First-principles data

Zr on Al's site next to Zr on Al's site in wurtzite AlN (P63mc) (charge -1, spin 1/2, about Cs symmetry, nucleus: Al with 4 N at 1.80 to 1.92 Å, 3.2 Å from the atom with the most spin, mean of 2 alike) was studied in DD-PBE0 on HSE06 geometries, where its ²⁷Al nuclear quadrupole coupling constant (NQCC) equals -5.01 MHz and its Voronoi spin population of the atom equals 0.007 electrons.